Calculated properties

PET-OMAD-S (machine-learned potential) predicts that HgZnSn<sub>2</sub>As<sub>4</sub> (space group I-4) (on the lattice of HgZnSn2Sb4) has a lowest optical phonon frequency at Γ (imaginary shown as negative) of 38.24 cm^-1.

SCAN+rVV10 predicts that Rb<sub>4</sub>HClBr<sub>2</sub> (space group P2/m) has a calculated lowest direct bandgap of 4.187 eV.